DFT results

the reaction ring-C6* → chain-C6* on Si-terminated C54-TiSi2(111), chain-C6: a chain of bare carbon atoms, ring-C6: a ring of bare carbon atoms by harmonic transition-state theory on RPBE//rev-vdW-DF2 (remark: the surface itself rearranges) → log10 of the forward rate constant in s⁻¹ at 200 °C 2.6, log10 of the forward rate constant in s⁻¹ at 300 °C 4.5, log10 of the forward rate constant in s⁻¹ at 400 °C 5.9, 300 °C reverse rate constant, log10(k/s⁻¹) -4.0